{"formula": "YIF8", "sg": "#4", "xc": "r2SCAN+rVV10", "ΔHf [eV atom⁻¹]": -2.8}
{"formula": "Zn5O4", "sg": "#7", "xc": "DFT-r2SCAN", "average volume per atom [Å³ per atom]": 12}
{"formula": "NbWFe4", "sg": "#186", "case": "(11-20) surface plane", "xc": "DFT-r2SCAN", "surface formation energy [J m⁻²]": 2.8}
{"formula": "LaY2GaO6", "sg": "#9", "xc": "DFT-r2SCAN", "magnetic moment per atom [μ_B/atom]": 0.0}
{"formula": "Ra2Ge", "sg": "#225", "case": "(2 1 1) surface plane", "xc": "DFT-r2SCAN", "surface formation energy [J m⁻²]": 0.5}
{"formula": "Y4Cu3WO12", "sg": "#18", "xc": "r2SCAN+U", "remark": "the magnetic order is undecided", "magnetic moment per atom [μ_B/atom]": 0.1}
{"formula": "Fe2Co2B", "sg": "#11", "xc": "DFT-r2SCAN", "ΔHf [eV atom⁻¹]": -0.2}
{"formula": "Ag2CuO(SeO3)", "sg": "#11", "xc": "r2SCAN+rVV10", "ΔHf [eV atom⁻¹]": -0.6}
{"formula": "Ta9Ir2Cu", "sg": "P-3c1", "case": "(0001) surface", "xc": "DFT-r2SCAN", "surface formation energy [J m⁻²]": 2.8}
{"formula": "Cu4WSe5", "sg": "#2", "xc": "r2SCAN+rVV10", "average volume per atom [Å³ per atom]": 21}
{"formula": "Cs3BaSrAu4Bi", "sg": "#160", "case": "(10-17) surface plane", "xc": "r2SCAN+rVV10", "surface formation energy [J m⁻²]": 0.5}
{"formula": "LiBaLaTeS2", "sg": "#62", "case": "(0 1 1) surface plane", "xc": "DFT-r2SCAN", "surface formation energy [J m⁻²]": 0.4}
{"formula": "SrFe4Si2P2", "sg": "#123", "xc": "DFT-r2SCAN", "mass per unit volume [g/cc]": 5.33, "energy above the lowest-energy combination of other phases [meV atom⁻¹]": 60, "E_coh per atom [eV atom⁻¹]": 4.56, "N(EF) [per eV per atom]": 0.23}
{"formula": "Ta2VN5", "sg": "#12", "xc": "PET-MAD, harmonic, on a structure that the potential relaxed and DFT didn't", "lowest Γ-point optical phonon frequency from a machine-learned potential (negative if imaginary) [cm⁻¹]": -116, "ML-potential frequency of the top Gamma-point phonon excluding the LO shift [cm⁻¹]": 941, "lowest phonon frequency at cell-doubling wavevectors from a machine-learning potential (negative if imaginary) [cm⁻¹]": -116, "wavenumber of the largest imaginary mode from a machine-learned force field (written as negative, 0 if absent) [cm⁻¹]": -116, "highest phonon frequency from a machine-learned interatomic potential [cm⁻¹]": 996}
{"formula": "BaMg3O4", "sg": "#11", "xc": "DFT-r2SCAN", "mass per unit volume [g/cc]": 4.43, "energy above the lowest-energy combination of other phases [meV atom⁻¹]": 64, "E_coh per atom [eV atom⁻¹]": 5.17}
{"formula": "Ti2CrSn4", "sg": "C2/c", "xc": "DFT-r2SCAN", "magnetic moment per atom [μ_B/atom]": 0.0}